First-principles data

* TaMo2TiSi4 (#25): DFT-HSE06 D(E) averaged from about 0.4 eV below to about 0.4 eV above E_F 0.356 states/eV per atom
* TaTi3C2N2 (#166), Zr dopant on a Ta site (Zr_Ta), 1 in 4: r2SCAN+SOC D(E) averaged from about 0.4 eV below to about 0.4 eV above E_F 0.354 states/eV per atom
* NiCoLa (#187), neutral Co-on-La antisite (Co_La), 24-atom cell: vdW-DF2 D(E) averaged from about 0.4 eV below to about 0.4 eV above E_F 1.328 states/eV per atom, spin polarization P close to the Fermi level -23.82 %, total spin magnetic moment of the cell 4.538 μ_B, largest on-site spin moment 1.854 μ_B
* CaZnGa3 (I-4m2), neutral Ca-on-Zn antisite, 25-atom cell: BEEF-vdW D(E) averaged from about 0.4 eV below to about 0.4 eV above E_F 0.258 states/eV per atom